Simulation summary

| compound | case | method | remark | result |
|---|---|---|---|---|
| interstitial hydrogen close to the interface between pseudomorphic In₀.₅Ga₀.₅P and GaAs(001) | 5.3 Å into In₀.₅Ga₀.₅P from interface 1, bonded to 1 P in charge state +1 and to 1 Ga in charge state -1 | DFT-r2SCAN | one site in one model; a metastable level in HSE06; its depth differs with its charge; the same calculation in HSE06 missed its lab check | transition level above valence band of GaAs (0/-1) 0.32 eV |
| Ga vacancy near the HfO₂/GaAs(110) interface | 3.3 Å toward the GaAs interior from interface 2, at the lower (110) face of GaAs against HfO₂, 4 As neighbour shell | HISS | one site in one model; a metastable level in HSE06; a broken-symmetry spin state; the same calculation in HSE06 missed its lab check | transition level above valence band of GaAs (0/-1) 0.16 eV; transition level above valence band of GaAs (-1/-2) 0.59 eV |
| Ga vacancy near the Al₂O₃/Ga-terminated GaAs(001) interface | depth 6.1 Å into GaAs from interface 1 (top cation-terminated GaAs(001)/Al₂O₃ interface), bonded to 4 As | TASK | one site in one model; one charge is only metastable; the defect moves or rebonds away from this site; not converged with the cell's size; a broken-symmetry spin state; the same calculation in HSE06 missed its lab check | transition level above valence band of GaAs (0/-1) -0.16 eV |
| As vacancy in the interfacial region of pseudomorphic Al₀.₂₅Ga₀.₇₅As on GaAs(001) | 9.2 Å from interface 1 on the GaAs side, site with 4 Ga neighbors | HISS | one site in one model; a metastable level in HSE06; the defect moves or rebonds away from this site; not converged with the cell's size; the same calculation in HSE06 missed its lab check | transition level above valence band of GaAs (-1/-2) 1.26 eV; transition level above valence band of GaAs (-2/-3) 0.81 eV |